DFT results

compound, case, theory, remark, 0 K thermochemical threshold energy [eV]
gas-phase dissociative ionization e⁻ + Te(SiMe3)2 → Te(SiMe3) + SiMe3⁺ + 2 e⁻, -, r2SCAN-D4//ωB97X-D3(BJ), not checked against measurements, 9.09
ion-pair process e⁻ + Ru(C₆H₆)(C₄H₆) → [Ru(C₄H₆)]⁻ + [C₆H₆]⁺ + e⁻ (gas phase), ligand: butadiene, PBE0-D3(BJ)//ωB97X-D3(BJ), not checked against measurements, 11.66